1. chalcopyrite CdSiSb₂, substitutional vanadium impurity at the silicon site, 1 out of 8: DFT-r2SCAN (remark: doubtful) substitution energy E_sub 0.59 eV
2. Ir1 Nb1 (space group P4/mmm), substitutional palladium impurity at the iridium site, 1 out of 16: DFT-HSE06 (remark: doubtful: it includes the strain energy of another functional's geometry) substitution energy E_sub 0.36 eV
3. Mn1 Na2 S4 Ti1 (space group P2/m), substitutional silver impurity at the manganese site, 1 out of 4: SevenNet-0 (machine-learned potential) substitution energy E_sub 1.44 eV
4. N2 Si1 (space group Pa3̄), substitutional chlorine impurity at the nitrogen site, 1 out of 16: DFT-HSE06 substitution energy E_sub 7.50 eV
5. N3 P1 Zn2 (space group Cmc2₁), substitutional germanium impurity at the phosphorus site, 1 out of 6: DFT-r2SCAN substitution energy E_sub 3.17 eV
6. C1 Hf3 Sb1 (space group Cmcm), substitutional chlorine impurity at the carbon site, 1 out of 6: rMS-RPBEl (remark: doubtful: it includes the strain energy of another functional's geometry) substitution energy E_sub 2.20 eV
7. SrPdAgGe2 (space group I-4m2), Zn substituting for Pd, 1 in 5: DFT-PBEsol substitution energy E_sub 0.60 eV
8. Pd1 Si2 Ti2 (space group C2/m), substitutional tin impurity at the silicon site (next to 3 Pd, 1 Si and 5 Ti), 1 out of 12: r²SCAN+SOC substitution energy E_sub 2.07 eV